a mean-field microkinetic model on RPBE//rev-vdW-DF2 (worse than guessing on published processes) run on thermal ALD of Cu on Cu(111) from Cu(hfac)2, then O3, then H2, doses: 10 Pa for 2 s then 100 Pa for 10 s then 100 Pa for 10 s, with 5 s purges, hfac: hexafluoroacetylacetonate (remark: this model missed its lab check; the precursor already loosens a ligand as it lands; the model has no sink for the precursor's carbon, so any that stays limits growth; saturation is unsure, as dense layers rebuild the surface; no growth of Cu; that may be false, as this functional puts deposition too far uphill) finished: net Cu growth per cycle at 300 °C = 0.00 atoms/nm², net Cu growth per cycle at 400 °C = 0.00 atoms/nm²
HSE06 run on cubic Sc2O3 in Ia-3, No. 206, H interstitial defect (H(i)), at the global minimum of its migration energy profile (remark: a rival form or path lies close; not checked against measurements) finished: lowest eigenvalue of the elastic dipole tensor in charge state -1, with the Fermi level at the VBM (positive for lattice expansion) = 2.6 eV, P_2 (principal elastic dipole components ordered P_1 ≤ P_2 ≤ P_3, positive = expansive), q = -1, E_F = E_VBM = 5.0 eV, largest elastic dipole eigenvalue at charge -1, Fermi energy at the valence-band maximum (positive if the lattice expands) = 5.0 eV
ωB97X-D3(BJ) run on the gas-phase abstraction VCl4 + CH3 → VCl3 + CH3Cl finished: length of the newly formed C–Cl bond in the second product = 1.77 Å, Mayer bond order between the newly bonded C and Cl atoms in the second product = 0.97, Hirshfeld charge on C in the second product = -0.08 e
binary-encounter-Bethe (BEB) theory on G0W0 levels//ωB97X-D3(BJ) run on gaseous PFBr, name: bromofluorophosphorus (remark: not checked against measurements) finished: total EI cross section (70 eV) = 8.44 Å², total EI cross section (100 eV) = 8.14 Å², total EI cross section (200 eV) = 6.40 Å², total EI cross section (500 eV) = 3.75 Å², total EI cross section (1000 eV) = 2.27 Å²
DD-PBE0 on HSE06 geometries run on α-Al2O3 in R-3c, vanadium (V, which isn't a vacancy) on Al's site, charge -1, spin 3/2, about C3 symmetry, nucleus: V with 6 O at 2.03 to 2.08 Å, part of the defect and with the most spin (remark: transition-metal guests' couplings missed their lab check; the orbital term is left out, and may be large) finished: isotropic ⁵¹V hyperfine coupling constant = -137 MHz, vanadium-51 axial hyperfine parameter b (with A∥ = a + 2b) = 1.06 MHz
r²SCAN on r²SCAN+rVV10 geometries run on amorphous SiO2 with 4.1 Si-CH3 groups/nm², C atom (bonded to 3 H and C; one of 4 alike) of intact adsorbed Hf(OEt)4, θ = 0.34 nm⁻² (remark: one small patch, and a learned potential made the glass) finished: ground-state q_Bader(C) = 0.01 e, Bader atomic charge q(C) in the core-hole final state, hole charge counted = -1.10 e, core-hole-induced increase in the adsorbate's Bader electron count (overestimates CT) = 0.04, max–min spread in initial-state C 1s chemical shifts among like atoms = 0.08 eV
binary-encounter-Bethe (BEB) theory on G0W0 levels//ωB97X-D3(BJ) run on gaseous Ni(OH)(acac), name: (acetylacetonato)(hydroxo)nickel (remark: not checked against measurements) finished: total EI cross section (10 eV) = 0.133 Å², total EI cross section (12 eV) = 0.760 Å², total EI cross section (15 eV) = 2.31 Å², total EI cross section (20 eV) = 6.15 Å², total EI cross section (30 eV) = 12.2 Å², total EI cross section (50 eV) = 18.1 Å²
optB88-vdW//rev-vdW-DF2 run on reaction Ni(tmeda)Cl* + Al(CH3)3Cl* → Ni(tmeda)(CH3)Cl* + Al(CH3)2Cl* on Ni(111), tmeda: tetramethylethylenediamine (remark: this method puts whole depositions too far uphill; a bond is so stretched that an adsorbate may be little more than its pieces; a pose with a barely broken bond is lower) finished: Δ_rE for separately adsorbed species = 0.63 eV